We ran r2SCAN on trigonal rubidium indium molybdate (space group P-3m1) and found that its mean Rb Bader volume is 26.2 Å^3, its mean In Bader volume is 11.4 Å^3, its mean Mo Bader volume is 11.6 Å^3 and its mean O Bader volume is 19.0 Å^3.
We ran r2SCAN on tetragonal lanthanum nickel palladium silicide La<sub>2</sub>Ni<sub>3</sub>PdSi<sub>4</sub> (space group P-4m2) and found that its ρ × λ (worst axis) is 24.7 ×10⁻¹⁶ Ω m².
When cubic Mg-Hf-Pt compound MgHfPt<sub>2</sub> (space group Fm-3m) is calculated with r2SCAN, the formation energy from the elements is -1.1 eV/atom.
We ran r2SCAN on tetragonal strontium iridium silicide SrIr<sub>2</sub>Si<sub>2</sub> (space group P4/nmm) and found that its CIELAB lightness L* is 76, its redness (a*) is 6, its color parameter b* is 4 and its C* value in CIELAB color space is 7.
When cubic Ta-Ru-Rh-Zn compound TaRuRhZn (space group F-43m) is calculated with r2SCAN, the G is 114 GPa, the modulus of elasticity is 297 GPa, the Poisson's ratio σ is 0.30, the crystallographic density D<sub>x</sub> is 12.9 g/cm3, the bulk modulus is 247 GPa and the universal elastic anisotropy (A<sub>U</sub>) is 0.12.
When tetragonal Sr-Rh-Pd-Sn compound Sr<sub>2</sub>RhPd<sub>3</sub>Sn<sub>4</sub> (space group P-4m2) is calculated with r2SCAN, the mean Bader effective charge Q<sub>B</sub> of Sr is 1.43 e, the mean Bader effective charge Q<sub>B</sub> of Rh is -0.80 e, the mean Bader effective charge Q<sub>B</sub> of Pd is -0.91 e and the mean Bader effective charge Q<sub>B</sub> of Sn is 0.17 e.
When Ag(BF4)2 (space group C2/m) is calculated with r²SCAN+rVV10, the shortest B–F bond length is 1.35 Å and the shortest Ag–F bond length is 2.07 Å.
We ran r2SCAN on SrMg2Ni2 (space group I4/mmm) and found that its formation energy from the elements is 0.0 eV/atom.
When hexagonal Ti<sub>3</sub>Hf<sub>3</sub>Ge<sub>2</sub>Si (space group P-62m) is calculated with r2SCAN, the G is 91.0 GPa, the modulus of elasticity is 226 GPa, the Poisson's ratio σ is 0.24, the crystallographic density D<sub>x</sub> is 9.00 g/cm3, the bulk modulus is 146 GPa and the universal elastic anisotropy (A<sub>U</sub>) is 0.48.
When orthorhombic Pt-Al compound Pt<sub>2</sub>Al (space group Pnma) is calculated with r2SCAN, the calculated fundamental gap including spin–orbit effects is 0.00 eV.
We ran r2SCAN on trigonal Zr-Ni-Au-Al compound Zr<sub>2</sub>NiAu<sub>3</sub>Al<sub>2</sub> (space group P3m1) and found that its wavelength of the dip in R(λ) is 720 nm and its reflectivity at the dip is 44 %.
We ran r2SCAN on Na2Cu2ThSe4 (space group C2/m) and found that its hull distance is 25 meV atom⁻¹, its crystal binding energy relative to isolated atoms is 4.10 eV/atom, its crystallographic density D<sub>x</sub> is 5.69 g/cm3 and its formation energy with SOC is -1.213 eV/atom.